Simulation summary

- Zn2Sn2PAs3 (C2), Ge substituting for P, 1 in 4: SCAN+rVV10 (remark: doubtful: it includes the strain energy of another functional's geometry) substitution energy 1.06 eV
- RhPd3 (I4/mmm), Pt substituting for Pd (site 1 of 2), 1 in 24: MACE-MPA-0 (machine-learned potential) substitution energy -0.18 eV
- Zr3Pd4Ge2Si2 (C2/m), Sb_Si, 1/6 substitution: GGA-PBEsol substitution energy 1.28 eV
- Ga8Se3S5 (P1), As_Se (site 1 of 3), 1/6 substitution: PET-OMat-S+D3(BJ) (machine-learned potential) substitution energy 1.57 eV
- TiNbWAl5 (P4/mmm), Re_W, 1/4 substitution: GGA-PBEsol substitution energy 0.14 eV
- MgPt5Pd2 (C2/m), In_Pd, 1/8 substitution: GGA-PBEsol (remark: doubtful) substitution energy -1.27 eV
- Zr6N (C2/m), C_N, 1/4 substitution: HSE substitution energy 2.10 eV
- β-Ti3Au (Pm-3n), Pt_Ti, 1/24 substitution: AM05 (remark: doubtful: it includes the strain energy of another functional's geometry) substitution energy -1.05 eV
- BaPtCu (P-6m2), Sr_Ba, 1/8 substitution: GGA-PBEsol substitution energy -0.06 eV
- FeSi-type RuSi (P213), Cl substituting for Si, 1 in 16: HSE (remark: doubtful: it includes the strain energy of another functional's geometry) substitution energy 5.11 eV
- HfZr2MoC4 (P-1), F_C (next to 2 Hf, 1 Mo and 3 Zr), 1/16 substitution: r2SCAN+SOC (remark: doubtful: it includes the strain energy of another functional's geometry) substitution energy -3.19 eV
- MgCdSi2P4 (I-4), Zn substituting for Cd, 1 in 4: HSE (remark: doubtful: it includes the strain energy of another functional's geometry) substitution energy -0.26 eV